First-principles data

At the RPBE level, Ti substituting for Co at the coincidence interface of Si-terminated CoSi2(111) with N-terminated WC-type TaN(0001) (one solute atom per 0.86 nm², matched at 7:12 surface cells, rotated by 10.9°, TaN strained by -2.2% and -2.2%) (remark: not checked against measurements; an idealized interface, with no sites tried inside the TaN; a lower structure may exist; the clean interface may be only metastable) shows a segregation energy from its most stable form, off the lattice sites beside an empty Co site, in bulk CoSi2 (negative if bound) (most stable site) of -2.58 eV. At the HISS level, a vacancy of C next to a vacancy of C in C (Fd-3m) (net spin 0 μB at charge +2 and 1 μB at charge +1) (remark: this method missed its lab check) shows a transition level above valence band (+2/+1) of 0.19 eV and a transition level below conduction band (+2/+1) of 5.83 eV.